DFT results

## amorphous Ga2O3 containing one interstitial O2 molecule
hybrid DFT (HSE06) results
remark: a learned potential made the glass; not checked against measurements, and a related check on crystals missed
standard deviation over sites beside voids of the effective correlation energy U: 0.62 eV

## interstitial molecular O2 in amorphous indium zinc oxide (In:Zn = 5:1)
DFT (r2SCAN) results
remark: a learned potential made the glass; not checked against measurements, and a related check on crystals missed
standard deviation over sites beside voids of the effective correlation energy U: 0.34 eV